Computed values

Calculations on KTlGeCl₅Br (Imm2) with r2SCAN yield an electron effective mass of 0.46 mₑ.

Calculations on RbRhSe2 (R3m) with r2SCAN yield an electron effective mass of 0.36 mₑ.

With r2SCAN, we obtain for Ga₂Al₂As₃Sb (Amm2) an electron effective mass of 0.09 mₑ.

Calculations on Cs₂SrF₄ (I4/mmm) with r²SCAN+D4 yield an electron effective mass of 0.48 mₑ.

Calculations on Mg₃Hg₂Se₃Te₂ (Cm) with HSE06 yield an electron effective mass of 0.14 mₑ.

Calculations on LiSeAsS (Pm) with HSE06 yield an electron effective mass of 0.11 mₑ.

With r²SCAN-L, we obtain for ScInGaAl₃P₆ (P3) an electron effective mass of 0.58 mₑ.

With r2SCAN, we obtain for CaSiTeO₆ (P312) an electron effective mass of 0.56 mₑ.